Q: What does DFT-LDA give for a neutral Ag vacancy (site 1 of 2) in Ag2PbSnCl6 (space group R3) (30-atom cell) (remark: doubtful: the moment doesn't fit the electron count, so bands are partly filled on this k-mesh)?
A: The net spin magnetic moment per cell is 0.781 Bohr magnetons and the maximum atom-resolved spin moment is 0.166 Bohr magnetons.

Task: estimate the DFT (PBEsol) result for a ruthenium substitutional on copper in chalcopyrite-type CuPN$_{2}$ (25% Ru) (remark: doubtful: the moment doesn't fit the electron count, so bands are partly filled on this k-mesh).
Answer: net spin magnetic moment per cell 0.618 Bohr magnetons and maximum atom-resolved spin moment 0.313 Bohr magnetons

Task: estimate the r2SCAN+D3(BJ) result for an arsenic substitutional on sulfur (site 1 of 5) in ordered Hf$_{0.8}$Zr$_{0.2}$S$_{2}$ (space group #12) (5% As) (remark: doubtful).
Answer: net spin magnetic moment per cell 0.335 Bohr magnetons and maximum atom-resolved spin moment 0.092 Bohr magnetons

Q: What does r2SCAN meta-GGA give for neutral interstitial potassium in K$_{2}$NaMnCl$_{6}$ (space group #87) (30-atom cell)?
A: The net spin magnetic moment per cell is 13 Bohr magnetons and the maximum atom-resolved spin moment is 4.305 Bohr magnetons.

Task: estimate the EV93 result for an indium substitutional on hafnium in gadolinium hafnate (space group #227) (1 in 8).
Answer: net spin magnetic moment per cell 55 Bohr magnetons and maximum atom-resolved spin moment 6.750 Bohr magnetons

Task: estimate the DFT (PBEsol) result for a gallium substitutional on aluminum in MnFe$_{2}$Al (space group #139) (1 in 8).
Answer: net spin magnetic moment per cell 0.043 Bohr magnetons and maximum atom-resolved spin moment 2.174 Bohr magnetons

Task: estimate the EV93 result for a tin substitutional on tungsten in tungsten trioxide (space group #113) (1 in 8) (remark: doubtful: the moment doesn't fit the electron count, so bands are partly filled on this k-mesh).
Answer: net spin magnetic moment per cell 0.878 Bohr magnetons and maximum atom-resolved spin moment 0.087 Bohr magnetons

Q: What does DFT (PBEsol) give for a molybdenum substitutional on cadmium in stannite-type Cu$_{2}$CdGeTe$_{4}$ (1 in 5) (remark: doubtful: the moment doesn't fit the electron count, so bands are partly filled on this k-mesh)?
A: The net spin magnetic moment per cell is 1.5 Bohr magnetons and the maximum atom-resolved spin moment is 0.864 Bohr magnetons.

Q: What does r2SCAN meta-GGA give for a phosphorus substitutional on oxygen in B1 zinc oxide (1 in 27)?
A: The net spin magnetic moment per cell is 1 Bohr magnetons and the maximum atom-resolved spin moment is 0.256 Bohr magnetons.

Task: estimate the r2SCAN+rVV10 result for an iodine substitutional on selenium (3-fold site) in As$_{2}$SSe$_{2}$ (space group #12) (1 in 12).
Answer: net spin magnetic moment per cell 1 Bohr magnetons and maximum atom-resolved spin moment 0.166 Bohr magnetons

Task: estimate the r2SCAN meta-GGA result for V substituting for Ti (site 2 of 3) in Ti5In6 (space group C2/m) (1 in 15) (remark: doubtful).
Answer: net spin magnetic moment per cell 1.792 Bohr magnetons

Q: What does r2SCAN meta-GGA give for a bismuth substitutional on germanium (site 1 of 2) in YGe$_{2}$NbO$_{8}$ (space group #119) (1 in 6) (remark: doubtful: the moment doesn't fit the electron count, so bands are partly filled on this k-mesh)?
A: The net spin magnetic moment per cell is 0.777 Bohr magnetons and the maximum atom-resolved spin moment is 0.128 Bohr magnetons.

Task: estimate the DFT-LDA result for a neutral indium vacancy (site 1 of 4) in In$_{4}$Ga$_{2}$P$_{5}$As (space group #6) (24-atom cell) (remark: doubtful: the moment doesn't fit the electron count, so bands are partly filled on this k-mesh).
Answer: net spin magnetic moment per cell 0.781 Bohr magnetons and maximum atom-resolved spin moment 0.199 Bohr magnetons

Q: What does HSE06 hybrid DFT give for a bismuth substitutional on tellurium (next to 2 Ba, 1 Ca and 3 Sr) in ordered Ba$_{0.25}$Sr$_{0.5}$Ca$_{0.25}$Te (space group #10) (1 in 16)?
A: The net spin magnetic moment per cell is 1 Bohr magnetons.

Task: estimate the DFT (PBEsol) result for a neutral aluminum antisite on the phosphorus site (site 3 of 3) in Ga$_{6}$AlP$_{3}$As$_{4}$ (space group #44) (28-atom cell) (remark: doubtful).
Answer: net spin magnetic moment per cell 0.307 Bohr magnetons and maximum atom-resolved spin moment 0.053 Bohr magnetons

Task: estimate the DFT (PBEsol) result for a manganese substitutional on silver (site 2 of 2) in Ag$_{3}$PSe$_{4}$ (space group #31) (1 in 12).
Answer: net spin magnetic moment per cell 4.072 Bohr magnetons and maximum atom-resolved spin moment 3.782 Bohr magnetons